{"compound": "trigonal Ta₂MoSi₂C₅", "space_group": "P3m1, #156", "method": "r²SCAN", "electronic density of states near the Fermi level (within about 0.4 eV) [states/eV per atom]": 0.376}
{"compound": "rhombohedral InB₆As₃Sb₄", "space_group": "R3m, #160", "method": "r²SCAN", "electronic density of states near the Fermi level (within about 0.4 eV) [states/eV per atom]": 0.147}
{"compound": "hexagonal CaGaPb", "space_group": "P6₃/mmc, #194", "method": "optB88-vdW", "electronic density of states near the Fermi level (within about 0.4 eV) [states/eV per atom]": 0.168}
{"compound": "tetragonal Fe₃Co₄Ni₅", "space_group": "P4/mmm, #123", "method": "vdW-DF2", "electronic density of states near the Fermi level (within about 0.4 eV) [states/eV per atom]": 0.858, "spin polarization ratio near the Fermi energy [%]": -53.36, "maximum atom-resolved spin moment [Bohr magnetons]": 2.858}
{"compound": "VO2", "space_group": "Pa-3", "method": "TPSS", "electronic density of states near the Fermi level (within about 0.4 eV) [states/eV per atom]": 0.658, "spin polarization ratio near the Fermi energy [%]": 99.62, "maximum atom-resolved spin moment [Bohr magnetons]": 1.129}
{"compound": "Ba4CoNi3Ga8", "space_group": "Cm", "method": "r²SCAN", "electronic density of states near the Fermi level (within about 0.4 eV) [states/eV per atom]": 0.607}
{"compound": "monoclinic RbReO₃Cl", "space_group": "P2₁/m, #11", "method": "revTPSS", "electronic density of states near the Fermi level (within about 0.4 eV) [states/eV per atom]": 0.253, "spin polarization ratio near the Fermi energy [%]": -22.03, "maximum atom-resolved spin moment [Bohr magnetons]": 0.364}
{"compound": "TaW3Se8", "space_group": "Imm2", "method": "r²SCAN+D3(BJ)", "electronic density of states near the Fermi level (within about 0.4 eV) [states/eV per atom]": 0.255}